Calculated properties

Crystal  Symmetry  Functional  Remark  ΔE_mix vs. C2/c Sr3Al2P4 and C2/c Sr3Al2As4 [meV per atom]
ordered Sr3Al2As2.5P1.5  P1  HSE06  doubtful: it includes the strain energy of another functional's geometry  -1.178